First-principles data

At the r2SCAN+rVV10 level, Sr3SnSe3S (#160) shows a hydrogenic donor binding energy of 12.3 meV, a hydrogenic donor radius of 30.4 angstrom and a static relative permittivity εr screening a point charge of 18.6. According to r2SCAN+rVV10, Ca3GeSe3S (#4) has a hydrogenic donor binding energy of 23.5 meV, a hydrogenic donor radius of 21.5 angstrom and a static relative permittivity εr screening a point charge of 13.9. At the r2SCAN+rVV10 level, LiGa4As3Se2 (#119) shows a hydrogenic donor binding energy of 12.1 meV, a hydrogenic donor radius of 54.3 angstrom and a static relative permittivity εr screening a point charge of 10.9. At the r2SCAN+rVV10 level, Li12InAl3Sb8 (#81) shows a hydrogenic donor binding energy of 29.5 meV, a hydrogenic donor radius of 17.5 angstrom and a static relative permittivity εr screening a point charge of 13.8.